{"compound": "BaYFeO4", "space_group": "Pnma, No. 62", "method": "r2SCAN+U", "max. phonon frequency [cm-1]": 710, "highest LO phonon frequency at Γ [cm-1]": 710, "mean vibrational frequency [cm-1]": 295, "Debye temp. (from avg. phonon frequency) [K]": 566, "largest phonon DOS gap [cm-1]": 47, "vibrational energy at 0 K [meV atom⁻¹]": 54.9}